- low-density a-InGaZnO4 (ρ = 4.75 g/cm³), In atom (bonded to 5 O; 2.97 Å from the defect) at an O vacancy (charge +2; the missing O was bonded to 1 Ga and 2 Zn; nearest metals Ga at 2.5 Å, Zn at 2.8 Å, Zn at 2.9 Å, In at 3.0 Å and Ga at 3.7 Å): LAK on r2SCAN geometries (remark: such values missed their lab check, which had only other elements; a learned potential made the glass) quadrupole coupling C_Q of ¹¹⁵In -177 MHz